Computed values

SOGGA11 predicts that RuRhInSn (F-43m) has an elastic constant C44 of 53.05 GPa, a Poisson's ratio (Hill average) of 0.367, a longitudinal speed of sound in a polycrystal of 4.463 km/s, a transverse speed of sound in a polycrystal of 2.045 km/s and an elastic Debye temperature of 265.9 K.

PET-OMat-S (machine-learned potential) predicts that tetragonal ZnAgNaSiTe$_4$ (I$\bar{4}$) has an elastic constant C44 of 10.65 GPa, a highest zone-centre vibration of the computed cell of 332.8 cm⁻¹ and a Poisson's ratio (Hill average) of 0.375.